Calculated properties

gas-phase reaction SiCl3(CH2CH2CH3) + cyclo[OSiH2OSiH2OSiH2OSiH2] → SiCl2(CH2CH2CH3)(OSiH2OSiH2OSiH2OSiH2Cl), second reactant: a molecular model of a siloxane ring of four Si; surface modeled: silica; ωB97X-D3(BJ); Si-Cl distance (broken bond, in the product) 6.00 Å; Si-Cl Mayer bond order (broken bond, in the product) 0.00; Si-O distance (new bond in the product) 1.63 Å; Si-O Mayer bond order (new bond in the product) 1.15; Si-Cl distance (new bond in the product) 2.05 Å; Si-Cl Mayer bond order (new bond in the product) 1.16
gaseous SiFI3⁺, doublet, cation of: fluorotriiodosilane; ωB97X-D3(BJ); lowest Hirshfeld spin population on one I atom -0.01; highest Hirshfeld spin population on one I atom 0.50
(314̄2) twinning boundary in Ti (hcp); r2SCAN (remark: may depend on the cell's size); shortest Ti-Ti distance 2.54 Å
As1 Ga1, antimony atom occupying a gallium lattice site (SbGa), q = +1, 1 unpaired spin, defect density 1e20 cm⁻³, without phonon-carrier scattering; HSE06 (partly with r2SCAN force constants) + T-matrix and Boltzmann transport (remark: the same calculation in r2SCAN missed its lab check on dopants that give free carriers; the defect's scattering is probably a little low; leaves out scattering by the defect's spin or reorientation; from a small supercell, whose images affect the defect strongly); lattice thermal conductivity at 300 K (free paths limited by boundaries to 20 nm) 5.62 W/(m K); lattice thermal conductivity at 300 K (free paths limited by boundaries to 100 nm) 10.2 W/(m K); lattice thermal conductivity at 300 K (free paths limited by boundaries to 1000 nm) 15.3 W/(m K)
Al₂Cl₆ adsorbed on hydroxylated α-Al₂O₃(0001) with 15.3 × 10¹⁴ bridging OH per cm², 0.73 intact molecules per nm²; HSE06-D3//r2SCAN+rVV10 (remark: not checked against measurements; partly dissociated, with a bond stretched by over 18%); adsorption energy (negative if bound) -3.56 eV
polar o-phase (Pca21) HfO₂ (001) film with 6 layers of metal ions and vacuum on both sides, polar along c, unpassivated, lateral cell optimized, areas and face polarities as cut; one-shot HSE06 on r2SCAN+rVV10 orbitals and geometries (remark: not checked against measurements); energy of the crystal that it was cut from relative to the bulk monoclinic (P21/c) phase 71.9 meV per cation
SiI₃_ads → SiI₂_ads + I_ads on silicon-terminated Mo₃Si(110); harmonic transition-state theory on rev-vdW-DF2 (remark: this method missed its lab check on barriers); log10 of the forward rate constant in s⁻¹ (200 °C) 11.0; log10 of the forward rate constant in s⁻¹ (300 °C) 11.3; log10 of the forward rate constant in s⁻¹ (400 °C) 11.5; log10 of the backward rate constant in s⁻¹ (300 °C, per site at unit coverages) 9.5
amorphous In-Ga-Zn oxide (In:Ga:Zn = 1:1:2), O atom (bonded to 1 In, 1 Ga and 1 Zn; 3.11 Å from the defect) at an O vacancy (charge 0; the missing O was bonded to 2 In and 2 Zn; nearest metals Zn at 1.7 Å, In at 2.2 Å, In at 2.6 Å, Zn at 3.0 Å and Ga at 3.1 Å); LAK on r2SCAN geometries (remark: such values missed their lab check; a learned potential made the glass); quadrupole coupling C_Q of ¹⁷O 3.74 MHz
As1 In1 (F4̄3m), negative Frank partial dislocation, b = 1/3⟨111⟩, line direction ⟨110⟩, stacking fault on (111), lowest-energy core structure found, dislocation dipole array with core separation 16 Å; r2SCAN (remark: not checked against measurements; the cell has little or no gap, so it may not be converged); smallest bond angle (at the In core) 88 degrees; largest bond angle (at the In core) 145 degrees
amorphous Ga₂O₃ with one added water molecule (intact or forming two hydroxyl groups), at a site beside a void where it rests at charge 0 as two hydroxyls, with O bonded to Ga at 1.88 Å, Ga at 1.95 Å, and O bonded to Ga at 1.99 Å, Ga at 2.03 Å; DD-PBE0 (remark: a learned potential made the glass; not checked against measurements, and a related check on crystals missed; one site in one model; includes a lasting rearrangement of the glass); energy as two hydroxyls less that as the whole molecule -0.43 eV
gas-phase reaction e + Mo(O)H₂ → Mo(O)H + H⁺ + 2e; ωB97M-V//ωB97X-D3(BJ) (remark: not checked against measurements); thermochemical threshold energy at 0 K 16.43 eV
antipolar orthorhombic (Pbca) ZrO2 with Ti on 6.25% of the cation sites, clamped to the polar phase's (001) plane at -1% biaxial strain, in its own lowest orientation, one quasi-random Zr30Ti2O64 cell; HSE06 on r2SCAN+rVV10 geometries (remark: not checked against measurements); energy relative to the polar Pca21 film -9.0 meV per formula unit
wurtzite GaN doped with 33.3% In on the cation sites, (0001) film under -2% biaxial strain, one quasirandom Ga₃₂In₁₆N₄₈ supercell, lowest of the unconstrained polarization-reversal paths found, 48 f.u. reversed; r2SCAN+rVV10 (remark: not checked against measurements); switching barrier 120.2 meV per formula unit
HfZrO4 (Pc), interstitial H, polar orthorhombic phase, Hf and Zr in alternate (001) planes, charge 0, spin 1/2, about C1 symmetry, nucleus: Hf with 7 O at 2.04 to 2.31 Å and 1 H at 2.41 Å, 3.37 Å from the atom with the most spin; HSE06 (remark: this charge is never the stable one); net spin on the atom (in its Voronoi cell) 0.039 electrons; net d spin on the atom (in its PAW sphere) 0.037 electrons
single Cu adatom on Cu(110) at −3% biaxial strain; PBEsol (remark: the same calculation in r2SCAN+rVV10 missed its lab check on metal adatoms); adsorption energy from the free atom (negative if bound) -3.664 eV
N in place of O at the 180° domain wall on (100) in polar orthorhombic (Pca21) Hf0.5Zr0.5O2, with the tetragonal pattern reversed and the polar layers in register, cations ordered in planes that alternate along c, charge -1, defect at (0.25, 0.25, 0.25) of the non-polar parent's cell, 4-fold O site, one defect per 51 Å² of wall; PBEsol on r2SCAN+rVV10 geometries (remark: not checked against measurements; a lower state, in which the wall leaves or distant rows reverse, isn't counted; uncorrected for its images' field, which can attract the wall); binding energy to the wall (positive if they attract) -0.017 eV